LDA on r²SCAN+rVV10 geometries gives a free-standing (111) slab of polar orthorhombic (Pca21) HfO2 with 5 cation layers (polar axis ∥ c, biaxial strain ε = -1.5%, uncapped) (remark: not checked against measurements; includes the effect of the field from its faces' net charge) a surface excess energy per unit area, averaged over both sides and referenced to the equally strained crystal of 1.628 J/m² and an energy with respect to strain-free monoclinic bulk (P21/c) of 491.7 meV per cation.